First-principles data

A Ga atom (bonded to 5 O; to 4 O without the defect; 3.66 Å from the defect) at interstitial H (charge -1; as H on metal; nearest metals Ga at 1.6 Å, Zn at 2.5 Å, Zn at 3.0 Å, Zn at 3.1 Å and Zn at 3.2 Å) in amorphous Ga-Zn oxide (Ga:Zn = 2:1) was studied in r2SCAN meta-GGA (remark: such values missed their lab check; a learned potential made the glass; usually not the lowest form at this charge), where its C_Q(⁷¹Ga) equals 7.1 MHz and its quadrupolar asymmetry equals 0.77. A Ga atom (bonded to 5 O; to 4 O without the defect; 2.85 Å from the defect) at interstitial H (charge -1; as a hydroxyl; nearest metals Ga at 2.4 Å, Ga at 2.5 Å, Ga at 2.6 Å, Ga at 2.6 Å and Ga at 2.9 Å) in amorphous Ga2O3 was studied in LAK on r²SCAN geometries (remark: such values missed their lab check; a learned potential made the glass; metals trap two of the electrons; includes a lasting rearrangement of the glass; the sign means little, as η is near 1), where its C_Q(⁷¹Ga) equals 8.0 MHz. Within LAK on r²SCAN geometries, a Ga atom (bonded to 5 O at 1.90 to 1.98 Å) in amorphous indium-gallium oxide (1:5 In:Ga) (non-defective cell, melt-quench realization 6) (remark: such values missed their lab check; a learned potential made the glass) is found to have a C_Q(⁷¹Ga) of 13.0 MHz. Within HSE06 on r²SCAN geometries, a Ga atom (bonded to 4 O; 3.00 Å from the defect) at interstitial H (charge -1; as H on metal; nearest metals Ga at 1.6 Å, Ga at 2.3 Å, Ga at 2.6 Å, Ga at 3.0 Å and Ga at 3.2 Å) in amorphous gallium-zinc oxide (5:1 Ga:Zn) (remark: such values missed their lab check; a learned potential made the glass; usually not the lowest form at this charge) is found to have a C_Q(⁷¹Ga) of 17.1 MHz. A Ga atom (bonded to 5 O at 1.89 to 1.97 Å) in amorphous phase of In-Ga-Zn-O with 1:4:1 cation stoichiometry (non-defective cell, melt-quench realization 7) was studied in r²SCAN with semicore states (remark: such values missed their lab check; a learned potential made the glass), where its C_Q(⁷¹Ga) equals -22.5 MHz.